{"formula": "V6NiBi2", "sg": "P-62m", "case": "on the lattice of Ti6NiBi2", "xc": "DFT-PBEsol", "transverse speed of sound in a polycrystal [km/s]": 1.625, "elastic Debye temperature [K]": 207.6}
{"formula": "Ba4SbTe2I", "sg": "Cmme", "xc": "PET-OMat-S (machine-learned potential)", "transverse speed of sound in a polycrystal [km/s]": 1.696, "elastic Debye temperature [K]": 157.7}
{"formula": "Cu2MnTiS4", "sg": "Fmm2", "case": "on the lattice of Cu2MnZrS4", "xc": "DFT-PBEsol", "transverse speed of sound in a polycrystal [km/s]": 2.306, "elastic Debye temperature [K]": 287.6}
{"formula": "Rb2Ag2HfSe4", "sg": "C222, orthorhombic", "xc": "DFT-r2SCAN", "transverse speed of sound in a polycrystal [km/s]": 1.447, "elastic Debye temperature [K]": 154.1}